Computed values

Cu2 Ge1 Hg1 S2 Se2 (Fmm2, No. 42) by SevenNet-0 (machine-learned potential) => bulk elastic modulus 60 GPa
Al2 Co1 In1 (Cmcm, No. 63) by GGA-PBEsol => bulk elastic modulus 105 GPa
BaRhO6Cl (P312) by GGA-PBEsol => bulk elastic modulus 98 GPa
Hf2 Ta1 Te6 (C2/m, No. 12) by rVV10 => bulk elastic modulus 30 GPa
C2 Ta1 W1 (Imm2, No. 44) by MACE-MPA-0 (machine-learned potential) => bulk elastic modulus 399 GPa
Li1 Rh1 Sb1 Y1 (F-43m, No. 216) by r²SCAN => bulk elastic modulus 104 GPa
Ca2 Ni3 P1 (R-3m, No. 166) by PET-OMat-S (machine-learned potential) => bulk elastic modulus 92 GPa
Ge1 Hf3 O8 (I-42m, No. 121) by r²SCAN => bulk elastic modulus 230 GPa
MgGa2Se2S2 (C2) by r²SCAN => bulk elastic modulus 45 GPa
Ca6In2O (Fm-3m) by SevenNet-l3i5 (machine-learned potential) => bulk elastic modulus 30 GPa
Si1 Sr1 Zn1 (P-6m2, No. 187) by r²SCAN => bulk elastic modulus 55 GPa
Ag1 Ca2 Pd2 (C2/c, No. 15) by MACE-MPA-0 (machine-learned potential) => bulk elastic modulus 53 GPa